Simulation summary

Within r²SCAN, orthorhombic Ca<sub>2</sub>CdPBi in Cmc2<sub>1</sub>, orthorhombic (ε = -2.25% along [100], all other strain components zero) is found to have a calculated bandgap of 0.42 eV. Within GGA-PBEsol, tetragonal InLi<sub>2</sub>Gd<sub>2</sub> in P4/mbm, tetragonal is found to have a calculated density of 6.338 g/cm3, an avg. NN distance r<sub>NN</sub> of 2.764 Å, a lattice parameter along the a axis of 6.941 Å, a lattice parameter c of 4.821 Å and a Li-site bond distance averaged over the first neighbor shell of 2.526 Å. orthorhombic MoTa<sub>2</sub>O<sub>8</sub> in Cmm2, orthorhombic (5 GPa) was studied in GGA-PBEsol, where its mean atomic volume equals 13.5 Å³/atom. Within HSE, orthorhombic Zn<sub>2</sub>HgCdS<sub>4</sub> in Ama2, orthorhombic is found to have a formation energy from the elements of -0.69 eV per atom. Within r²SCAN+rVV10, Ti2S3Te in P3m1 (at 4 GPa) is found to have a DOS within ~0.2 eV of E<sub>F</sub> of 0.313 states/eV per atom. Cs3NbO4 in I-42m was studied in LDA, where its CBM effective mass equals 0.51 m_0. Experiment gives unstrained BP (zinc blende, F-43m) a band gap of 2.0 eV. wurtzite BP (under +4.5% shear between [1-100] and [11-20]) was studied in HSE, where its calculated bandgap equals 1.20 eV. rhombohedral Hf<sub>4</sub>Y<sub>3</sub>LaO<sub>14</sub> in R-3m, rhombohedral (ε<sub>biax</sub> = -0.5% in the (0001) plane) was studied in HSE, where its calculated smallest direct gap equals 5.221 eV, its strain energy equals 0.839 meV/atom and its average of the two in-plane principal stresses (tension taken as positive) equals -1.846 GPa.